Computed values

Crystal, Space group, Case, Functional, Remark, Result
alpha-aluminum(III) oxide, -, "Cu–N complex (Cu_i–N_O), charge -1, spin 1/2, about C1 symmetry, nucleus: Al with 5 O at 1.79 to 2.08 Å and 1 Cu at 2.12 Å, with the most spin", DD-PBE0 on HSE06 geometries, this charge is never the stable one, quadrupole coupling eQVzz/h of ²⁷Al -20.5 MHz; net spin on the atom (in its Voronoi cell) 0.271 electrons
wurtzite AlN, P63mc, "Ca on Al's site next to Hf on Al's site, charge -1, spin 1/2, about C1 symmetry, nucleus: Al with 4 N at 1.87 to 1.90 Å, 5.33 Å from the atom with the most spin", DFT-HSE06, -, quadrupole coupling eQVzz/h of ²⁷Al 2.25 MHz; field-gradient asymmetry η 0.83; net spin on the atom (in its Voronoi cell) 0.009 electrons; net s spin on the atom (in its PAW sphere) 0.003 electrons; net p spin on the atom (in its PAW sphere) 0.003 electrons